DFT results

Formula  Symmetry  Case  Functional  Result
tetragonal CaFe$_4$Si$_2$  P4$_2$/mnm  -  r²SCAN  modulus of rigidity 52 GPa; Young's modulus 134 GPa
cubic PtInSn  F$\bar{4}$3m  -  r²SCAN  modulus of rigidity 34 GPa; Young's modulus 92 GPa
orthorhombic MoSnB  Cmcm  -  r²SCAN  ρ 8.18 g/cm³; formation energy with respect to competing phases 228 meV atom⁻¹; E$_{coh}$ 5.15 eV per atom; total DOS at the Fermi energy 0.48 per eV per atom
orthorhombic ZnSiP$_2$  Pca2$_1$  temperature: 300, carriers: electrons, doping: 19  r²SCAN's bands with HSE06's correction to the gap (without spin-orbit coupling)  computed bandgap used in the calculation 2.17 eV